Calculated properties

When the reaction Ga-O + HCl → Ga-Cl + H-O of one molecule with one Ga-O bond in amorphous InGaZnO4 (at one 1.91 Å bond picked for a low transition state and for a low product, with the attacked Ga bonded to 5 O, and the leaving O to 3 Ga at angles of 125° and 131° to the bond) is calculated with r2SCAN on r2SCAN+rVV10 geometries (remark: the same calculation in r2SCAN+rVV10 missed its lab check on reaction energies; a learned potential made the glass; other bonds change too; the search is unsure in glasses with a metal; the molecule falls apart with no barrier; includes a lasting rearrangement of the glass), the energy of reaction from the separated gas molecule and glass, negative when energetically favored is -0.63 eV.
We ran HSE06 on Ga vacancy near the pseudomorphic Al0.5Ga0.5N/GaN(0001) interface (1.6 Å into the Al0.5Ga0.5N from interface 1, the Ga face, (0001), of GaN against Al0.5Ga0.5N, at a site bonded to 4 N) (remark: one site in one model; this method missed its lab check) and found that its defect transition level (0/-1) above EV of GaN is 1.36 eV, its trap depth below the GaN conduction band edge, 0/-1 transition is 1.85 eV, its defect transition level (0/-1) above EV of Al0.5Ga0.5N is 1.69 eV, its trap depth below the Al0.5Ga0.5N conduction band edge, 0/-1 transition is 2.46 eV, its defect transition level (-1/-2) above EV of GaN is 1.74 eV and its trap depth below the GaN conduction band edge, -1/-2 transition is 1.47 eV.
We ran LAK on r2SCAN geometries on an O atom (bonded to 3 In at 2.10 to 2.11 Å) in amorphous-phase In2O3 (defect-free, quenched sample 7) (remark: such values missed their lab check; a learned potential made the glass) and found that its ¹⁷O QCC (C_Q) is 3.89 MHz.
We ran binary-encounter-Bethe (BEB) theory on Hartree-Fock orbitals with an ωB97M-V threshold on gaseous NiMe2(cod) (name: (1,5-cyclooctadiene)dimethylnickel) (remark: not checked against measurements; its ionization threshold is unsure) and found that its peak electron-impact total ionization cross section (TICS) is 27.0 Å² and its electron energy at the peak of the ionisation cross section is 83 eV.
When an In atom (bonded to 5 O at 2.09 to 2.21 Å) in amorphous mixed oxide of indium, gallium and zinc in the atomic proportions 2:3:1 (defect-free, quenched sample 7) is calculated with r2SCAN with semicore states (remark: such values missed their lab check, which had only other elements; a learned potential made the glass), the ¹¹⁵In NQCC (C_Q) is 307 MHz.
When a bilayer of WSiGeN4 (N-Ge-N-W-N-Si-N from the bottom) on WSi2N4 in AbBcBbA BaAcAaB stacking (sites lettered from the bottom, anions in capitals, strained to a common lattice) is calculated with rev-vdW-DF2 (remark: not checked against measurements), the valence band maximum with respect to the top-surface vacuum level is -4.649 eV and the conduction-band minimum (CBM) measured from the upper-surface vacuum level is -3.409 eV.
When an O atom (bonded to 2 Ga and 1 Zn at 1.84 to 2.03 Å) in Ga-Zn-O in the amorphous phase (Ga:Zn at. ratio 1:1) (defect-free, quenched sample 4) is calculated with r2SCAN with semicore states (remark: such values missed their lab check; a learned potential made the glass), the ¹⁷O QCC (C_Q) is 3.71 MHz.
We ran PBEsol on diffusion of the O interstitial or interstitialcy along the (11-21) twin boundary in WC-type TaN (remark: not checked against measurements) and found that its migration activation energy Ea,m parallel to [1-100] is 2.96 eV, its migration activation energy Ea,m parallel to [11-2-6] is 2.96 eV, its excess migration barrier over bulk for the easiest direction is -0.64 eV and its migration barrier in the easiest direction minus the bulk's, plus the segregation energy is -2.00 eV.
When the aqueous cleavage of the Si-O bond of Si(OH)2-O in the ring Si(OH)2O(SiH2O) (a cluster model of strained SiO2) by OH⁻ with N(CH3)4⁺ (3 further explicit waters, etchant at 1 mol/L, its parts already together, associative path) is calculated with r2SCAN-D4/SMD//B3LYP-D4 (remark: this method missed its lab check; the change with temperature is unreliable), the decadic logarithm of the Eyring–Polanyi rate per bond in s⁻¹ at 80 °C with the pre-formed etchant complex at 1 mol dm⁻³ is 8.3.
We ran r2SCAN on HSE06 geometries on the H(i)–La(Zr) pair in HfZrO4 (space group Pc) (polar orthorhombic phase, Hf and Zr in alternate (001) planes, charge +1, spin 1/2, about C1 symmetry, nucleus: O with 1 O at 2.07 Å, 1 Hf at 2.08 Å, 1 Zr at 2.12 Å and 1 La at 2.31 Å, with the most spin) (remark: a lower, rearranged state exists; in a test radical the isotropic part was over 25% off the all-electron value) and found that its ¹⁷O isotropic hyperfine coupling constant is -83.2 MHz and its anisotropic ¹⁷O hyperfine coupling constant b (A∥ = a + 2b) is -80.7 MHz.
We ran rev-vdW-DF2 on one Ta atom replacing one Al atom 5.7 Å under the Al-terminated (100) face of NiAl (remark: this method missed its lab check on pure metals; the clean slab may be magnetic) and found that its substitution energy E_sub (Ta on the Al site, elemental solid reference states) is 1.50 eV.
We ran PBEsol + defect scattering theory on the Vac(Si)–N(i) pair in Pt2Si (space group I4/mmm) (in a hole beside the vacant site) (remark: not checked against measurements) and found that its orientationally averaged specific residual resistivity (dilute limit) is 24.9 μΩ cm per at.%.
We ran rev-vdW-DF2 on (CH3)2NNH2* on Ru(0001) bearing 3.1 pre-adsorbed N,N′-dimethylacetamidinate (Me-amd) ligands per nm² (1.59 nm² cell, Me-amd: N,N'-dimethylacetamidinate) and found that its q_Bader(ads) is 0.02 e, its work function change upon adsorption, ΔΦ is -0.25 eV and its highest unscaled harmonic adsorbate frequency ω_max is 3305 1/cm.
We ran r2SCAN-D4//rev-vdW-DF2 on solid Mg(C5Me5)(C2H12B2N)(thf) (C2H12B2N has SMILES [BH3-][N+]([BH3-])(C)C) (molecular crystal, space group P21/c, 4 formula units per primitive cell) (remark: the same calculation in rev-vdW-DF2 missed its lab check on differences between like compounds) and found that its energy of sublimation in the static-lattice approximation is 119.0 kJ/mol, its enthalpy change on sublimation at 298 K is 114.3 kJ/mol and its D4 dispersion contribution to the static sublimation energy is 74.2 kJ/mol.
We ran ωB97M-V/SMD//B3LYP-D4 on the fourth transition state for breaking the Si-N bond of Si(NH2)3-N(SiH3)2 by water with H3PO4 assisting, in aqueous solution, with Si(NH2)3-N(SiH3)2 as a cluster model of silicon nitride (3 further explicit waters, etchant at 1 mol/L, associative path; at this point: Si-O forms) and found that its Si–N(leaving group) Wiberg bond index is 0.76, its net atomic charge of the silicon centre from intrinsic atomic orbitals is 1.75 e, its partial charge on the leaving nitrogen from intrinsic atomic orbital analysis is -1.33 e and its Wiberg bond order of the Si–O bond being formed is 0.07.
We ran r2SCAN+rVV10 on the reaction O-BH2* + NH3 → O-BH(NH2)* + H2 (co-reactant's ligand exchange; following O-H* + BH3 → O-BH2* + H2; the grafted B is bonded to one O of the surface) on (101) face of α-cristobalite (SiO2) bearing 4.9 single silanols (≡Si–OH) per square nanometre (1.63 nm² cell) (remark: charges from the smooth valence density) and found that its Bader partial charge q of the O reaction center in the transition state is -1.51 e, its Bader partial charge q of the B reaction center in the transition state is 2.12 e and its Bader partial charge q of the N reaction center in the transition state is -1.54 e.
We ran r2SCAN+rVV10//rev-vdW-DF2 on RhCl(CO)2* → Rh(CO)2* + Cl* on Rh(111) already carrying 15.9 × 10¹⁴ Zn adatoms/cm² (1.01 nm² cell) (remark: the same calculation in rev-vdW-DF2 missed its lab check on clean surfaces' barriers; the slab's lower magnetic state isn't used) and found that its TS energy vs. gas-phase reactant is -2.52 eV and its change in transition-state energy from the clean surface, with both energies relative to the gas is 1.36 eV.
When a W(i) center in cubic Sc2O3 (space group Ia-3) is calculated with DD-RSH-CAM (remark: a lower state may be missing; a charge may not be stable; this method missed its lab check on levels), the ZPL (h⁺ capture at q = +2) is 4.03 eV, the lattice reorganization energy λ (h⁺ capture, initial q = +2) is 0.93 eV, the mean energy of the phonons coupled to hole capture by a centre of charge +2 is 75 meV, the lower-bound estimate of the Huang–Rhys parameter S for hole trapping in charge state +2 is 12.5, the classical barrier ΔEb for non-radiative hole capture in the +2 charge state is 2.58 eV and the photoluminescence peak energy for radiative recombination of a valence-band hole with the defect in charge state +2 is 3.10 eV.
When the etch step (*Ge)GeBr3 + Cl2(g) → *GeCl + GeBr3Cl(g) (Cl2 breaking the last Ge-Ge back bond; once the site has reacted with 2 Br2) on Ge(100)-(2×1):Br with one Br per dimer atom (1.28 nm² cell) is calculated with r2SCAN+rVV10 (remark: includes the strain of a crowded layer; its k-points omit Γ, so the gap may be too wide), the slab HOMO energy vs. vacuum before the reaction step is -6.27 eV and the LUMO level of the slab before the etch step (E_vac = 0) is -5.19 eV.
When Si dangling bond back-bonded to two Si and one O near the HfO2/Si(001) interface (0.6 Å into the Si from interface 2, the lower (001) face of Si against HfO2, total charge 0, reaction: Si-H + H2O → Si-OH + H2) is calculated with HISS (remark: one path at one site in one model; more than one step, with one saddle converged; not checked against measurements), the activation energy of the forward reaction is 1.90 eV and the activation energy for the reverse reaction, Ea,r is 2.68 eV.
We ran PBEsol on HSE06 geometries on N on O's site next to N on O's site in θ-Al2O3 (space group C2/m) (charge -1, spin 1/2, on the O site with 3 Al at a mean 1.79 Å and the O site with 3 Al at a mean 1.79 Å, about C2h symmetry, nucleus: O with 3 Al at 1.75 to 1.90 Å, 2.81 Å from the atom with the most spin, mean of 4 alike) (remark: this charge is never the stable one) and found that its ¹⁷O isotropic hyperfine coupling constant is -1.38 MHz, its anisotropic ¹⁷O hyperfine coupling constant b (A∥ = a + 2b) is -1.18 MHz, its ¹⁷O quadrupole coupling constant is 2.74 MHz and its local spin population from Voronoi analysis is 0.007 electrons.
When the reaction of the F⁻ anion with the silicon nitride model compound Si(NH2)2(OH)-NHSiH3 to break the Si–N bond under aqueous conditions (2 further explicit waters, etchant at 1 mol/L, associative path) is calculated with ωB97M-V/SMD//B3LYP-D4 (remark: this method missed its lab check; the change with temperature is unreliable; ωB97M-V's Si-N barriers are far below those from measured etch rates), the largest free energy barrier at 80 °C measured from the reactants or any preceding minimum is 71.8 kJ/mol and the log10 of the Eyring rate constant per bond (s⁻¹) at 80 °C and 1 M etchant is 2.2.
We ran r2SCAN on silicon impurity atoms dissolved in HfC (space group Fm-3m) (rich limits set by the pure elements or spontaneous vacancies, ignoring other compounds) (remark: not checked against measurements) and found that its activation energy for interstitial diffusion at equilibrium under Hf-rich conditions, referenced to the most stable site is 6.15 eV and its activation energy for interstitial diffusion at equilibrium under C-rich conditions, referenced to the most stable site is 4.70 eV.
We ran r2SCAN on an H atom (neighbours In at 2.06 Å (which has 5 O), In at 2.12 Å (4 O), In at 2.19 Å (4 O); nearest O at 2.71 and 2.75 Å) at an O vacancy holding one H (charge +1; as H on metal; the missing O was bonded to 3 In; nearest metals In at 2.1 Å, In at 2.2 Å, In at 2.2 Å, In at 3.0 Å and In at 3.5 Å) in amorphous In-Ga-Zn oxide (In:Ga:Zn = 4:1:1) (remark: such values missed their lab check, which had only other elements; a learned potential made the glass; the sign means little, as η is near 1) and found that its nuclear quadrupole coupling constant C_Q of ²H is -0.027 MHz and its asymmetry parameter η of the electric field gradient tensor is 0.96.
We ran LAK on r2SCAN geometries on a Ga atom (with a share of the trapped electrons; neighbours O at 1.84, 1.91 and 2.11 Å; nearest metal Zn at 2.46 Å; 1.49 Å from the defect) at an O vacancy with one H 2.2 Å away (charge -1; as H on metal; the missing O was bonded to 1 In, 1 Ga and 2 Zn; the metals nearest to the vacant site are Zn at 1.4 Å, Ga at 1.5 Å, Zn at 2.0 Å, In at 2.4 Å and Zn at 3.4 Å) in amorphous mixed oxide of indium, gallium and zinc in the atomic proportions 4:2:3 (remark: such values missed their lab check; a learned potential made the glass; it may ionize in a larger cell; metals trap two of the electrons, and in HSE06 such forms are almost never as stable as charge +1) and found that its C_Q(⁷¹Ga) is 33.9 MHz and its asymmetry parameter η of the electric field gradient tensor is 0.88.
We ran r2SCAN on near-interface N_O in an a-Al2O3/a-InGaZnO4 stack (2.7 Å into the amorphous InGaZnO4 from interface 2, at a site bonded to 1 Ga + 2 In + 1 Zn, Fermi level at the VBM of amorphous InGaZnO4, against N2 molecules and O2 molecules) (remark: one site in one model; includes a wider rearrangement of the stack; not checked against measurements) and found that its defect formation energy in charge state +2 is 1.86 eV, its defect formation energy in charge state +1 is 3.10 eV and its defect formation energy in charge state -1 is 5.13 eV.
We ran optB86b-vdW on r2SCAN geometries on Re diffusing by the vacancy mechanism in Ni2Al3 (space group P-3m1) (on Al's site, paired with a vacancy of Al) (remark: the same calculation in r2SCAN missed its lab check) and found that its extrinsic diffusion activation energy (fixed vacancy concentration) is 1.01 eV.
When a Zn atom (neighbours O at 1.89, 1.96, 1.98 and 2.05 Å; nearest metal Ga at 2.98 Å; 2.34 Å from the defect) at interstitial H (charge +1; as a hydroxyl; nearest metals Zn at 2.3 Å, Ga at 2.4 Å, Zn at 2.5 Å, Ga at 2.7 Å and Ga at 3.2 Å) in Ga-Zn-O in the amorphous phase (Ga:Zn at. ratio 2:1) is calculated with r2SCAN (remark: such values missed their lab check; a learned potential made the glass; includes a lasting rearrangement of the glass; the sign means little, as η is near 1), the ⁶⁷Zn NQCC (C_Q) is 23.8 MHz and the asymmetry parameter η of the electric field gradient tensor is 0.98.
We ran HSE06-D3(BJ)//r2SCAN+rVV10 with a ωB97M-V cluster correction on the reaction Si-N-H* + Si2Cl6 → Si-N-Si(SiCl3)Cl2* + HCl (next cycle's ligand exchange; following N-H* + SiCl4 → N-SiCl3* + HCl and then N-SiCl3* + NH3 → N-SiCl2(NH2)* + HCl and then N-SiCl2(NH2)* + NH3 → N-SiCl(NH2)2* + HCl and then N-SiCl(NH2)2* + NH3 → N-Si(NH2)3* + HCl; the grafted Si is bonded to one NH of the surface; SiCl3 = trichlorosilyl) on (0001)-oriented beta-Si3N4 with surface concentrations of 6.0 NH2/nm2 and 6.0 NH/nm2 (1.50 nm² cell) (remark: not checked against measurements) and found that its E(pre-reaction complex) − E(surface) − E(gas-phase reactant) is -1.13 eV, its net energy change from isolated reactants to isolated products is -0.49 eV, its relative energy of the adsorbed product state before desorption (separated reactants = 0) is -0.82 eV and its energy of desorption of the volatile reaction product is 0.33 eV.
We ran PBEsol ΔSCF on r2SCAN+rVV10 geometries on an O atom (in CO; bonded to C) of reacted Mo(CO)6 (split into C5MoO5 (on Pt) and CO (on Pt)) on adsorbate-free Pt (111) facet (coverage 0.94 per nm²) (remark: not checked against measurements; other products may be lower) and found that its O 1s XPS chemical shift (work function of the adsorbate-free surface added) from O bound to C in gas-phase molybdenum hexacarbonyl is -1.39 eV.
We ran B3LYP-D4/C-PCM on the first intermediate in the aqueous oxidation of the Ge-Si bond of GeH3-SiH3 (a cluster model of SiGe) by H2O2 with F⁻ (3 further explicit waters, etchant at 1 mol/L, its parts already together, multistep oxidation; at this point: with the bond whole) and found that its interatomic distance r(Ge-Si) for the bond to the departing group is 2.499 Å.
We ran r2SCAN+rVV10 on wurtzite Al0.75Sc0.25N with silicon substituted on 6.25% of cation sites and a compensating cation-vacancy concentration of 2.08% of cation sites ((0001) film at -3% biaxial strain, one quasi-random Al32Sc12Si3N48 cell, uniform polarization reversal through the layered hexagonal structure) and found that its volume per cation site at the transition state is 19.86 Å3, its (c/a)_TS is 1.516 and its calculated Eg (at the transition state) is 2.50 eV.